DFT results

Q: What does r2SCAN-L give for SrPtSbAs [Cm] (remark: doubtful: it includes the strain energy of another functional's geometry)?
A: The energy relative to the Amm2 order is -2.776 meV/atom.

Task: estimate the AM05 result for ordered Sc0.25Al0.75N [Amm2] (C2-type ordering) (remark: doubtful: it includes the strain energy of another functional's geometry).
Answer: energy relative to the Amm2 order -0.002 meV/atom

Task: estimate the PET-OMat-S (machine-learned potential) result for PbSnTe2 [P1] (remark: doubtful: it includes the strain energy of another functional's geometry).
Answer: energy relative to the Amm2 order -1.419 meV/atom

Q: What does PBEsol give for InGa2BP4 [Pm]?
A: The energy relative to the Amm2 order is -23.47 meV/atom.

Task: estimate the HSE06 result for ordered MnGaAl0.5In0.5 [Cm] (remark: doubtful: it includes the strain energy of another functional's geometry).
Answer: energy relative to the Amm2 order 6.446 meV/atom

Task: estimate the HSE06 result for Nb4W2Si3Ge [Immm] (remark: doubtful: it includes the strain energy of another functional's geometry).
Answer: energy relative to the Amm2 order -0.514 meV/atom